an optimally tuned hybrid (PBE-based) predicts that Li7VN4 (I-42m) has an offset of the lowest direct gap above the band gap, calculated with the optimally tuned hybrid of 0.23 eV, a tuned SR EXX fraction of 17.7 % and a Wannier function spread (tuning orbital) of 1.59 Å².

an optimally tuned hybrid (PBE-based) gives CaLiN (#62) an offset of the lowest direct gap above the band gap, calculated with the optimally tuned hybrid of 0.00 eV, a tuned SR EXX fraction of 17.3 % and a Wannier function spread (tuning orbital) of 1.97 Å².

an optimally tuned hybrid (PBE-based, with a spin-orbit correction) predicts that BaO7S2 (#1) has an offset of the lowest direct gap above the band gap, calculated with the optimally tuned hybrid of 0.07 eV.

an optimally tuned hybrid (PBE-based, with a spin-orbit correction) predicts that Al2InP3 (#156) has an offset of the lowest direct gap above the band gap, calculated with the optimally tuned hybrid of 0.79 eV.

an optimally tuned hybrid (PBE-based) gives Na2O (#225) an offset of the lowest direct gap above the band gap, calculated with the optimally tuned hybrid of 0.00 eV, a tuned SR EXX fraction of 30.7 % and a Wannier function spread (tuning orbital) of 1.06 Å².

an optimally tuned hybrid (PBE-based, with a spin-orbit correction) gives Ba2BiO6Ta (#148) an offset of the lowest direct gap above the band gap, calculated with the optimally tuned hybrid of 0.03 eV.

an optimally tuned hybrid (PBE-based, with a spin-orbit correction) predicts that H2Sr (#225) has an offset of the lowest direct gap above the band gap, calculated with the optimally tuned hybrid of 2.42 eV.

an optimally tuned hybrid (PBE-based, with a spin-orbit correction) predicts that Be2O7Rb2Si2 (#34) has an offset of the lowest direct gap above the band gap, calculated with the optimally tuned hybrid of 0.00 eV.

an optimally tuned hybrid (PBE-based) predicts that CaH4MgNi (#198) has an offset of the lowest direct gap above the band gap, calculated with the optimally tuned hybrid of 0.11 eV, a tuned SR EXX fraction of 13.1 % and a Wannier function spread (tuning orbital) of 2.72 Å².

an optimally tuned hybrid (PBE-based, with a spin-orbit correction) predicts that ordered Ga0.5Al0.5N (#33) has an offset of the lowest direct gap above the band gap, calculated with the optimally tuned hybrid of 0.00 eV.

an optimally tuned hybrid (PBE-based, with a spin-orbit correction) gives defect chalcopyrite In2Se4Zn an offset of the lowest direct gap above the band gap, calculated with the optimally tuned hybrid of 0.00 eV.

an optimally tuned hybrid (PBE-based) gives F6LiP (#148) an offset of the lowest direct gap above the band gap, calculated with the optimally tuned hybrid of 0.00 eV, a tuned SR EXX fraction of 49.0 % and a Wannier function spread (tuning orbital) of 2.24 Å².

an optimally tuned hybrid (PBE-based, with a spin-orbit correction) predicts that LiN2Nb (#166) has an offset of the lowest direct gap above the band gap, calculated with the optimally tuned hybrid of 0.44 eV.

an optimally tuned hybrid (PBE-based, with a spin-orbit correction) predicts that ordered Sr0.5Ca0.5SiN2 (#2) has an offset of the lowest direct gap above the band gap, calculated with the optimally tuned hybrid of 0.24 eV.

an optimally tuned hybrid (PBE-based, with a spin-orbit correction) gives C2InKN4 (#12) an offset of the lowest direct gap above the band gap, calculated with the optimally tuned hybrid of 0.17 eV.

an optimally tuned hybrid (PBE-based, with a spin-orbit correction) gives TeZn (#216) an offset of the lowest direct gap above the band gap, calculated with the optimally tuned hybrid of 0.00 eV.